{"compound": "lithium oxide", "space_group": "P4₂/mnm", "system": "starting from orthorhombic Pnnm", "method": "r²SCAN", "energy relative to the Fm3̄m phase [meV atom⁻¹]": 77.61}
{"compound": "AuPSr₂", "space_group": "R3̄m", "method": "r2SCAN+D3(BJ)", "remark": "doubtful: it includes the strain energy of another functional's geometry", "energy relative to the Fm3̄m phase [meV atom⁻¹]": 28.54}
{"compound": "Au₂Si", "space_group": "Cmc2₁", "method": "sX-LDA", "remark": "doubtful: it includes the strain energy of another functional's geometry", "energy relative to the Fm3̄m phase [meV atom⁻¹]": -28.32}
{"compound": "Ni2GaAl", "space_group": "P4/mmm", "method": "RPA@r2SCAN", "energy relative to the Fm3̄m phase [meV atom⁻¹]": -21.73}